First-principles data

DFT (r2SCAN) predicts that Nb<sub>3</sub>V<sub>2</sub>Rh (Cmmm) has a bulk resistivity times mean free path along the axis where the product is largest of 17.3 ×10⁻¹⁶ Ω m².

DFT (r2SCAN) gives Ti<sub>6</sub>As<sub>2</sub>O (C2/m) a bulk resistivity times mean free path along the axis where the product is largest of 32.4 ×10⁻¹⁶ Ω m².

DFT (r2SCAN) gives DyPt2Si2 (P4/nmm) a bulk resistivity times mean free path along the axis where the product is largest of 19.7 ×10⁻¹⁶ Ω m².

DFT (r2SCAN) gives NaCaRh4Ge4 (P4/mmm) a bulk resistivity times mean free path along the axis where the product is largest of 20.0 ×10⁻¹⁶ Ω m².

DFT (r2SCAN) gives MgHf<sub>2</sub>Ag (P4mm) a bulk resistivity times mean free path along the axis where the product is largest of 22.4 ×10⁻¹⁶ Ω m².

DFT (r2SCAN) predicts that MgNiGe (I4/mmm) has a bulk resistivity times mean free path along the axis where the product is largest of 36.0 ×10⁻¹⁶ Ω m² and a transport spin polarization P<sub>t</sub> of 31 %.

DFT (r2SCAN) predicts that CoNiAs (P4/nmm) has a bulk resistivity times mean free path along the axis where the product is largest of 29.4 ×10⁻¹⁶ Ω m².

DFT (r2SCAN) gives AgAu<sub>6</sub> (P4/mmm) a bulk resistivity times mean free path along the axis where the product is largest of 17.4 ×10⁻¹⁶ Ω m².

DFT (r2SCAN) gives Ti<sub>2</sub>TaRu (P4/mmm) a bulk resistivity times mean free path along the axis where the product is largest of 20.5 ×10⁻¹⁶ Ω m².

DFT (r2SCAN) predicts that CrAl<sub>5</sub> (P6<sub>3</sub>22) has a bulk resistivity times mean free path along the axis where the product is largest of 29.6 ×10⁻¹⁶ Ω m².

DFT (r2SCAN) predicts that Zr<sub>2</sub>Fe<sub>2</sub>In (Cmmm) has a bulk resistivity times mean free path along the axis where the product is largest of 49.7 ×10⁻¹⁶ Ω m².

DFT (r2SCAN) gives TiCoIrPt (Pmmm) a bulk resistivity times mean free path along the axis where the product is largest of 27.3 ×10⁻¹⁶ Ω m².

DFT (r2SCAN) predicts that La<sub>2</sub>Y<sub>2</sub>In<sub>3</sub> (Cmmm) has a bulk resistivity times mean free path along the axis where the product is largest of 123 ×10⁻¹⁶ Ω m².

DFT (r2SCAN) gives YVPt<sub>6</sub> (P4/mmm) a bulk resistivity times mean free path along the axis where the product is largest of 36.6 ×10⁻¹⁶ Ω m².

DFT (r2SCAN) gives Ce2ThSi6 (P6/mmm) a bulk resistivity times mean free path along the axis where the product is largest of 28.6 ×10⁻¹⁶ Ω m².

DFT (r2SCAN) gives Mg3Ag3AuZn2 (P-62m) a bulk resistivity times mean free path along the axis where the product is largest of 15.7 ×10⁻¹⁶ Ω m².

DFT (r2SCAN) gives YAgAu<sub>2</sub> (Pmmn) a bulk resistivity times mean free path along the axis where the product is largest of 18.4 ×10⁻¹⁶ Ω m².

DFT (r2SCAN) gives Rh2CuZn (P4/mmm) a bulk resistivity times mean free path along the axis where the product is largest of 7.83 ×10⁻¹⁶ Ω m² and a transport spin polarization P<sub>t</sub> of 5 %.

DFT (r2SCAN) gives TiVN2 (P4/mmm) a bulk resistivity times mean free path along the axis where the product is largest of 67.0 ×10⁻¹⁶ Ω m².

DFT (r2SCAN) predicts that Zr6IrN4 (Cmcm) has a bulk resistivity times mean free path along the axis where the product is largest of 34.2 ×10⁻¹⁶ Ω m².

DFT (r2SCAN) predicts that CePt<sub>3</sub>B (P4mm) has a bulk resistivity times mean free path along the axis where the product is largest of 33.0 ×10⁻¹⁶ Ω m² and a transport spin polarization P<sub>t</sub> of -47 %.

DFT (r2SCAN) gives Hf<sub>3</sub>CuZn<sub>2</sub> (P4/mmm) a bulk resistivity times mean free path along the axis where the product is largest of 16.5 ×10⁻¹⁶ Ω m² and a transport spin polarization P<sub>t</sub> of -9 %.

DFT (r2SCAN) predicts that SrCaRh (Pmma) has a bulk resistivity times mean free path along the axis where the product is largest of 65.7 ×10⁻¹⁶ Ω m².

DFT (r2SCAN) gives LaAu5Si2 (Immm) a bulk resistivity times mean free path along the axis where the product is largest of 18.9 ×10⁻¹⁶ Ω m².

DFT (r2SCAN) gives SrCa5Zn4 (P4/mmm) a bulk resistivity times mean free path along the axis where the product is largest of 20.2 ×10⁻¹⁶ Ω m².

DFT (r2SCAN) predicts that Sc<sub>3</sub>Ru<sub>3</sub>AsP<sub>2</sub> (P-62m) has a bulk resistivity times mean free path along the axis where the product is largest of 75.5 ×10⁻¹⁶ Ω m².

DFT (r2SCAN) gives FeNi<sub>12</sub>Si<sub>3</sub> (P4/mmm) a bulk resistivity times mean free path along the axis where the product is largest of 39.0 ×10⁻¹⁶ Ω m² and a transport spin polarization P<sub>t</sub> of 56 %.

DFT (r2SCAN) gives Nb<sub>2</sub>Fe<sub>3</sub>Ru (P6<sub>3</sub>/mmc) a bulk resistivity times mean free path along the axis where the product is largest of 26.2 ×10⁻¹⁶ Ω m².

DFT (r2SCAN) gives Nb<sub>6</sub>CrRu (I4/mmm) a bulk resistivity times mean free path along the axis where the product is largest of 14.5 ×10⁻¹⁶ Ω m².

DFT (r2SCAN) gives V<sub>2</sub>RhIr<sub>9</sub> (P4/mmm) a bulk resistivity times mean free path along the axis where the product is largest of 13.9 ×10⁻¹⁶ Ω m².

DFT (r2SCAN) gives AgAuSn<sub>4</sub> (P2/m) a bulk resistivity times mean free path along the axis where the product is largest of 12.2 ×10⁻¹⁶ Ω m².

DFT (r2SCAN) predicts that Sc<sub>5</sub>Zr<sub>4</sub>Zn (P4/mmm) has a bulk resistivity times mean free path along the axis where the product is largest of 57.6 ×10⁻¹⁶ Ω m² and a transport spin polarization P<sub>t</sub> of 4 %.